DFT results

Crystal; Symmetry; System; Method; Lattice constant a [Å]; Lattice constant b [Å]; Lattice constant c [Å]; Density [g/cm³]; Mean distance to the nearest neighbour [Å]; Shortest distance from Nb to its first shell of neighbours [Å]
orthorhombic NbTaCN; Pmm2; +1% uniaxial strain along [010]; r²SCAN; 2.862; 3.037; 5.167; 11.09; 2.241; 2.237